First-principles data

In4Hf9N6 (P-6m2), (0001) surface by the study of adsorption in BEEF-vdW (on RPBE's structures) => Bayesian error estimate σ for the adsorption energy of hydrogen (BEEF-vdW) 0.10 eV
Hf<sub>5</sub>S<sub>8</sub> (R-3m), (01-12) face, slab: large by the study of adsorption in BEEF-vdW (on RPBE's structures) => Bayesian error estimate σ for the adsorption energy of hydrogen (BEEF-vdW) 0.15 eV
face-centered cubic Ni, (111) face by the study of adsorption in BEEF-vdW (on RPBE's structures) => Bayesian error estimate σ for the adsorption energy of hydrogen (BEEF-vdW) 0.08 eV, Bayesian error estimate σ for the adsorption energy of sulfur (BEEF-vdW) 0.19 eV, BEEF-vdW ensemble uncertainty in the adsorption energy difference between H and S 0.14 eV
PtSbPo (P2<sub>1</sub>3), (100) face, slab: large by the study of adsorption in BEEF-vdW (on RPBE's structures) => Bayesian error estimate σ for the adsorption energy of hydrogen (BEEF-vdW) 0.10 eV, σ(E<sub>ads</sub>) of CO from the BEEF-vdW ensemble 0.13 eV, BEEF-vdW ensemble spread of the difference between the H* and CO* binding energies 0.09 eV
Mn<sub>2</sub>FeAl (Imm2), (112) face, slab: large by the study of adsorption in BEEF-vdW (on RPBE's structures) => Bayesian error estimate σ for the adsorption energy of hydrogen (BEEF-vdW) 0.06 eV, Bayesian error estimate σ for the adsorption energy of nitrogen (BEEF-vdW) 0.30 eV, BEEF-vdW ensemble uncertainty in the adsorption energy difference between H and N 0.26 eV
full-Heusler Ni<sub>2</sub>NbSn, (110) face, slab: large by the study of adsorption in BEEF-vdW (on RPBE's structures) => Bayesian error estimate σ for the adsorption energy of hydrogen (BEEF-vdW) 0.06 eV
TaMoS3 (P6322), (0001) surface, slab: large by the study of adsorption in BEEF-vdW (on RPBE's structures) => Bayesian error estimate σ for the adsorption energy of hydrogen (BEEF-vdW) 0.13 eV, Bayesian error estimate σ for the adsorption energy of nitrogen (BEEF-vdW) 0.17 eV, BEEF-vdW ensemble uncertainty in the adsorption energy difference between H and N 0.08 eV
Fe<sub>3</sub>Co<sub>14</sub>Ni<sub>6</sub>B<sub>6</sub> (R-3m), (0001) face by the study of adsorption in BEEF-vdW (on RPBE's structures) => Bayesian error estimate σ for the adsorption energy of hydrogen (BEEF-vdW) 0.07 eV, σ(E<sub>ads</sub>) of OH from the BEEF-vdW ensemble 0.22 eV, BEEF-vdW ensemble spread of the difference between the H* and OH* binding energies 0.24 eV
Rh<sub>6</sub>Sn<sub>5</sub>B<sub>2</sub> (P-62m), (10-10) face, slab: large by the study of adsorption in BEEF-vdW (on RPBE's structures) => Bayesian error estimate σ for the adsorption energy of hydrogen (BEEF-vdW) 0.10 eV, σ(E<sub>ads</sub>) of CH<sub>3</sub> from the BEEF-vdW ensemble 0.12 eV, BEEF-vdW ensemble spread of the difference between the H* and CH<sub>3</sub>* binding energies 0.11 eV
NbSiP (P4/nmm), (001) surface, slab: large by the study of adsorption in BEEF-vdW (on RPBE's structures) => Bayesian error estimate σ for the adsorption energy of hydrogen (BEEF-vdW) 0.06 eV
MgPd<sub>2</sub>Ga (I4/mmm), (114) face, slab: large by the study of adsorption in BEEF-vdW (on RPBE's structures) => Bayesian error estimate σ for the adsorption energy of hydrogen (BEEF-vdW) 0.09 eV, σ(E<sub>ads</sub>) of CO from the BEEF-vdW ensemble 0.13 eV, BEEF-vdW ensemble spread of the difference between the H* and CO* binding energies 0.07 eV
TiCuGe (I4/mmm), (112) face, slab: large by the study of adsorption in BEEF-vdW (on RPBE's structures) => Bayesian error estimate σ for the adsorption energy of hydrogen (BEEF-vdW) 0.07 eV